amorphous Si₃N₄, surface groups: 4.3 NH₂/nm² + 4.3 NH/nm², reaction N-H* + Hf(NO3)4 → N-Hf(NO3)3* + HNO3 at a full inhibitor layer of acetylacetone (enol) (bound by Hacac + NH2* → C5H7O2* + NH3; 3.4 per nm²), less one molecule per cell,, 1.16 nm² cell, gas at 10 Pa by transition-state theory on HSE06-D3(BJ)//r2SCAN+rVV10 (remark: not checked against measurements; from a constrained structure, not a true saddle; its edge-sharing tetrahedra may be unusually reactive; one patch of a glass that a learned potential made; the slab has a lower form; the true top may be higher; with estimated vibrations) -> log10 of the net rate per site in s⁻¹ at 150 °C, for this reaction in the absence of competing ones -23.0, log10 of the net rate per site in s⁻¹ at 250 °C, for this reaction in the absence of competing ones -19.1, log10 of the net rate per site in s⁻¹ at 350 °C, for this reaction in the absence of competing ones -16.6
β-Ga₂O₃, Mg interstitial, with the pure elements as reservoirs by DFT-HSE06 (remark: a lower state may be missing; not checked against measurements) -> E_form (EF at midgap) -1.83 eV, equilibrium charge state for a mid-gap Fermi level 2 e, defect formation energy of the +2 charge state for EF at the valence band edge -6.06 eV
Au(111) whose terrace holds 0.9 Br atoms per nm², etch step *AuBr + *Br → AuBr2(g) (the Au is an adatom, and takes Br from the terrace), 1.16 nm² cell by r2SCAN+rVV10 -> Bader charge on the reacting Br atom in the transition state -0.34 e
oxygen transfer from CH₃C(O)CHC(CH₂)O* to the Sc/Si-terminated ScSi(010) surface (c < a < b axis convention) to give CH₃C(O)CHCCH₂* and O* by r2SCAN+rVV10//rev-vdW-DF2 (remark: not checked against measurements; the program warned about an electronic state) -> energy of reaction with all species adsorbed separately 0.00 eV
amorphous oxide with a metal composition of In:Ga:Zn = 5:1:3, In atom (bonded to 5 O and 1 H; to 5 O without the defect; 1.91 Å from the defect) at interstitial H (charge -1; as H on metal; nearest metals In at 1.9 Å, In at 1.9 Å, In at 2.5 Å, In at 2.8 Å and Zn at 3.3 Å) by DFT-r2SCAN (remark: such values missed their lab check, which had only other elements; a learned potential made the glass; usually not the lowest form at this charge) -> ¹¹⁵In NMR quadrupolar coupling parameter C_Q 171 MHz, asymmetry parameter η of the electric field gradient tensor 0.63
Si, monovacancy next to a Cl interstitial, net spin 1 μB at charge +2 and 0 μB at charge +1 by DFT-HSE06 (remark: may be a broken-symmetry spin state; such barriers missed their lab check, and real ones can be far lower) -> Eb,p (classical, CC diagram, q = +1 before capture) 0.02 eV, nonradiative hole capture barrier in the Marcus approximation, charge state +1 before capture 0.02 eV
an O vacancy with added N near the interface of amorphous Al2O3 on amorphous InGaZnO4, 1.4 Å into the amorphous Al2O3 from interface 2 by DFT-HSE06 (remark: one site in one model) -> net spin magnetic moment in charge state +2 1 μ_B, d(N–O), shortest bond of the N atom, q = +2 1.39 Å, partial charge of the nitrogen atom from intrinsic atomic orbitals, charge state +2 -0.41 e, maximum Hirshfeld spin moment on a single atom (N), charge state +2 0.56 μ_B
cubic RuAl in Pm3̄m, unsupported nanowire of diameter 0.81 nm with its axis along [111], made, 20 atoms per repeat, as Al10Ru10, 300 K, current along the wire by DFT-r2SCAN (remark: not checked against measurements; magnetic here, unlike the bulk, perhaps spuriously; functionals differ widely on its moments; another spin state competes; very sensitive to the Fermi level) -> ballistic conductance at E − EF = -0.2 eV 2.38 G₀, ballistic conductance at E − EF = -0.1 eV 2.56 G₀, ballistic conductance at E − EF = +0.1 eV 3.67 G₀, ballistic conductance at E − EF = +0.2 eV 3.33 G₀
breaking of the Al-O bond in a cluster model of Al₂O₃, Al(OH)₂(H₂O)-OAl(OH)₂(H₂O), on reaction with OH⁻ in the aqueous phase, 3 further explicit waters, etchant at 1 mol/L, hydrolysis by LC-ωPBE-D3(BJ)/SMD//B3LYP-D4 (remark: this method missed its lab check; includes the metal's uptake of water; the metal may hold too few waters; forms with a further bridge, which can be much lower, were left out) -> ΔG of the reactant complex vs. separated reactants (25 °C) -51.6 kJ mol⁻¹, activation free energy ΔG‡ for breaking the Al-O bond at 25 °C (referenced to infinitely separated reactants) -23.1 kJ mol⁻¹, G(product complex) − G(separated reactants) at 25 °C -41.0 kJ mol⁻¹
InGaZnO₄ (amorphous), O atom (bonded to 1 In, 1 Ga and 2 Zn; 2.96 Å from the defect) at an O vacancy holding one H (charge +1; as H on metal; the missing O was bonded to 3 In and 1 Zn; nearest metals Zn at 1.8 Å, In at 2.2 Å, In at 2.3 Å, In at 2.5 Å and Zn at 3.0 Å) by HSE06 on r2SCAN geometries (remark: such values missed their lab check; a learned potential made the glass) -> electric quadrupole coupling constant C_Q of the O-17 nucleus 4.25 MHz
Σ73 (1 1 12)[1-10] symmetric tilt grain boundary in bcc Ta by PBEsol + Landauer transport (remark: the same calculation in r2SCAN missed its lab check) -> RA 0.489 fΩ m², ⟨R⟩, average electron reflection probability 47.0 %, area-normalized Landauer conductance 0.9622 ×10¹⁵ S/m²
amorphous SiC:H dielectric whose H atomic fraction is 42% (represented by Si₄₀C₄₄H₆₀), one Kr atom by r2SCAN on r2SCAN+rVV10 geometries (remark: not checked against measurements; the glass is a bond-switching model) -> E(host + gas) − E(host) − E(free gas) at the most stable site (median of 5 cells) 0.51 eV
single Co adatom on bare α-quartz SiO2(0001), closed by siloxane bridges by transition-state theory on PBEsol with r2SCAN+rVV10's prefactor (remark: the same calculation in r2SCAN+rVV10 missed its lab check on barriers) -> single-path hopping rate in the second most favourable direction at 25 °C 7.3e+10 s⁻¹, single-path hopping rate in the second most favourable direction at 100 °C 1.6e+11 s⁻¹
H₂SO₄-mediated In–As bond scission in the InAs model cluster In(OH)₂(H₂O)-AsH₂ in water, 3 further explicit waters, etchant at 1 mol/L, its parts already together, a path on which the metal first binds the new group by ωB97M-V/SMD//B3LYP-D4 (remark: this method missed its lab check; the metal has fewer neighbors than in many solids, so may react far more easily than its film; the metal may hold too few waters; ωB97M-V's barriers on metals are below measured ones) -> gas-phase electronic component of the free-energy barrier at 25 °C 145.0 kJ mol⁻¹, implicit solvation contribution to the free energy barrier at 25 °C -37.5 kJ mol⁻¹, ΔZPE term of the free-energy barrier ΔG‡ at 25 °C -14.9 kJ mol⁻¹, thermal enthalpy contribution to ΔG‡ at 25 °C -1.9 kJ mol⁻¹, entropic barrier −TΔS‡ at 25 °C 3.9 kJ mol⁻¹
gaseous Zn(NEt2), name: (diethylamido)zinc by B2GP-PLYP-D3(BJ)//ωB97X-D3(BJ) (remark: not checked against measurements; the ion is at best metastable) -> ionization energy (adiabatic) 7.10 eV
amorphous Si2N2O, reaction Si-N + HF → Si-F + H-N of one molecule with one Si-N bond, at one 1.73 Å bond picked for a low transition state, with the attacked Si bonded to 3 O and 1 N, and the leaving N to 3 Si at angles of 116° and 123° to the bond by r2SCAN+rVV10 (remark: a learned potential made the glass; the attacked bond doesn't fully break) -> zero-point vibrational energy correction to the reaction energy (isolated molecule and bare glass as reactants) 0.12 eV
surface reaction CH₃C(C)CHC(C)CH₃_ads → CH₃C(C)CHC(C)CH₂_ads + H_ads on single-crystal Ru(0001) by r2SCAN+rVV10//rev-vdW-DF2 (remark: the same calculation in rev-vdW-DF2 missed its lab check) -> Ea from the adsorbed reactant 1.06 eV
2H-WS₂ in P6₃/mmc, Mo incorporated on the W sublattice, in the growth that favours it most, with chemical potentials relative to the elements of -0.23 eV for Mo and 0 eV for W by r2SCAN+rVV10 with HSE06 band edges (remark: not checked against measurements) -> defect formation energy of the 0 charge state for EF at the valence band edge -0.01 eV, E_form (EF at midgap) -0.01 eV
polar Pca2₁ Hf₀.₅Zr₀.₅O₂ containing Al on 6.25% of cation sites together with compensating O-site vacancies on 1.56% of O sites, (001) film at -3% biaxial strain, one quasi-random Hf15Zr15Al2O63 cell, uniform polarization reversal with the polar and spacer layers swapping roles by DFT-r2SCAN (remark: the same calculation in r2SCAN+rVV10 missed its lab check; real films switch at far lower fields) -> forward intrinsic coercive field (maximum-slope estimate from the switching path) 9.6 MV/cm, Ec (intrinsic, max. path slope, backward) 5.6 MV/cm
IrAl in Pm-3m, Pt on Al's site at the antiphase boundary on (110), with a shift of 1/2[1-11], after sliding sideways from the ideal structure by DFT-r2SCAN -> QTAIM charge of Pt in the site adjacent to the fault plane -0.76 e, d_min(Pt–X) at the site nearest the fault plane, X = any neighboring atom 2.582 Å, platinum Bader net charge away from the fault (bulk-like site) -0.52 e, shortest bond length of Pt in the bulk-like region away from the fault 2.669 Å, relaxation volume at a bulk-like site far from the fault plane 4.4 Å³
cubic TiN in Fm3̄m, substitutional Si on the N site at the coherent (111) twin boundary with the mirror plane on the cation layer by DFT-r2SCAN -> QTAIM charge of Si in the site adjacent to the fault plane -1.08 e, d_min(Si–X) at the site nearest the fault plane, X = any neighboring atom 2.265 Å, silicon Bader net charge away from the fault (bulk-like site) -1.19 e, shortest bond length of Si in the bulk-like region away from the fault 2.281 Å, relaxation volume at a bulk-like site far from the fault plane 12.3 Å³
a-InGaO (In:Ga = 3:1), O atom (neighbours In at 1.99 Å (which has 4 O), In at 2.05 Å (5 O), In at 2.13 Å (6 O); 2.01 Å from the defect) at an O vacancy (charge +2; the missing O was bonded to 3 In; nearest metals In at 2.2 Å, In at 2.3 Å, In at 2.3 Å, In at 3.6 Å and In at 3.6 Å) by r2SCAN with a full core hole (remark: such values missed their lab check; a learned potential made the glass) -> O K-edge absorption onset shift relative to the same atom without the defect 0.13 eV, O K-edge absorption centroid shift relative to the same atom without the defect 0.41 eV
isolated system of one neutral sulfur atom and one neutral selenium atom, lowest electronic state found, head-on collision, by centre-of-mass energy by scalar-relativistic PBE0 (remark: not checked against measurements) -> r_min at 1 eV 1.601 Å, r_min at 3 eV 1.548 Å, r_min at 10 eV 1.428 Å, r_min at 30 eV 1.249 Å, r_min at 100 eV 0.990 Å, r_min at 300 eV 0.734 Å
anatase TiO₂ with 3 Ti replaced by Sc plus 1 Sc interstitial per 16 f.u., lowest arrangement found, stress-free, space group P1 by r2SCAN+rVV10 (remark: not checked against measurements) -> shortest unit-cell edge 3.836 Å, length of the second-longest cell vector 3.909 Å, largest lattice constant 9.550 Å, volume per f.u. 35.80 Å³, maximum atomic displacement from ideal positions 0.48 Å